According to DFT (r2SCAN), the La-Mg-Zn compound La2MgZn3 [P-3m1, trigonal] has an elastic stiffness constant C11 of 89.9 GPa, an elastic stiffness constant C12 of 37.5 GPa, an elastic stiffness constant C13 of 31.5 GPa, an elastic stiffness constant C33 of 74.7 GPa, an elastic stiffness constant C44 of 22.0 GPa and an elastic stiffness constant C14 of 5.0 GPa. According to r2SCAN shifted to the HSE06 gap, magnesium indium aluminum oxide (MgInAlO4) [P4122, tetragonal] has a direct absorption edge (α = 1 μm⁻¹) of 5.16 eV, a calculated absorption edge offset above Eg of 0.70 eV, a direct absorption edge (α = 10 μm⁻¹) of 5.54 eV, an absorption coefficient at 589 nm from direct transitions of 0.00 per μm and an ideal solar cell efficiency for a 0.5 μm thick absorber with direct absorption only of 0.0 %. At the DFT (r2SCAN) level, Pd8Pt2Sn [C2/m] shows a real part of the dielectric constant at a wavelength of 633 nm of -15 and an imaginary part of the dielectric constant at a wavelength of 633 nm of 19. At the r2SCAN+U level, potassium cerium fluoride (KCeF4) [Pnma, orthorhombic] shows a magnetisation μ0M of 0.13 T. At the r2SCAN+U level, LiFe(SO4)(OH) [P21/c, monoclinic] shows a calculated density of 3.18 g cm⁻³. At the DFT (r2SCAN) level, the 155Gd Mössbauer spectrum of Gd2Cu(SeO3)4 [P21/c] shows a Gd IS (vs. SmPd3 source) of 0.62 mm/s, an eQV_zz(Gd) of 6.06 mm/s, an EFG tensor eigenvalue Vzz for Gd of 13.8 ×10²¹ V/m² and a quadrupole asymmetry parameter for gadolinium of 0.39. At the DFT (r2SCAN) level, the Sr-Mg-Au-In compound Sr2MgAu4In3 [P-4m2, tetragonal] shows an EFG tensor eigenvalue Vzz for Sr of 1.02 ×10²¹ V/m², a quadrupole asymmetry parameter for strontium of 0.24, an absolute value of the nuclear quadrupole coupling constant of strontium of 7.53 MHz, a max. NQR freq. (Sr) of 1.25 MHz, an EFG tensor eigenvalue Vzz for Mg of 0.79 ×10²¹ V/m² and a quadrupole asymmetry parameter for magnesium of 0.00. According to r2SCAN+rVV10, the 155Gd nuclear gamma resonance (NGR) spectrum of SrGdCuTe2S [Cmcm, orthorhombic] has a Gd IS (vs. SmPd3 source) of 0.56 mm/s, an eQV_zz(Gd) of -1.63 mm/s, an EFG tensor eigenvalue Vzz for Gd of -3.71 ×10²¹ V/m² and a quadrupole asymmetry parameter for gadolinium of 0.43. At the hybrid DFT (HSE06) level, C13H8Cu2N2O5 [C2/c, monoclinic] shows a calculated lowest direct bandgap of 3.74 eV and a calculated band gap including spin-orbit coupling of 3.71 eV. According to r2SCAN+U shifted to the HSE06 gap, magnesium tungsten molybdenum oxide (Mg2WMoO6) [P1, triclinic] has a calculated absorption edge offset above Eg of 0.08 eV, a direct absorption edge (α = 10 μm⁻¹) of 2.46 eV, an absorption coefficient at 589 nm from direct transitions of 2.7 per μm and an ideal solar cell efficiency for a 0.5 μm thick absorber with direct absorption only of 26.6 %. According to r2SCAN+rVV10 shifted to the HSE06 gap, barium cadmium bismuth fluoride (BaCdBiF) [P4/nmm, tetragonal] has an ordinary refractive index at 589 nm of 4.13 and a refractive index nc at 589 nm of 3.45. At the r2SCAN+U level, lead copper manganese chloride (PbCu2MnCl6) [R-3, rhombohedral] shows an electron mass m* in the basal (ab) plane of 0.55 m₀ and an effective electron mass in the c direction of 2.2 m₀. According to DFT (r2SCAN), the Mg-Rh-Cu-Sn compound MgRhCuSn [F-43m, cubic] has a density of states at the Fermi energy including spin-orbit interaction of 0.39 per eV per atom. At the r2SCAN+rVV10 level, P2Se7 [P-1, triclinic] shows a ratio of bulk to shear moduli (K/G) of 1.62, a speed of longitudinal sound waves of 2.52 km/s, a transverse acoustic velocity of 1.46 km/s, a vm of 1.62 km/s, a Debye temperature θD of 161 K and a lower limit of lattice thermal conductivity of 0.34 W/m·K. According to r2SCAN+rVV10, C7H10O5 [P1, triclinic] has a mean C Bader volume of 6.8 Å^3, a mean H Bader volume of 5.5 Å^3 and a mean O Bader volume of 15.5 Å^3. At the DFT (r2SCAN) level, the Hf-Ni-Pd-Al compound Hf2Ni3PdAl2 [P3m1, trigonal] shows a formation energy per atom of -0.69 eV per atom.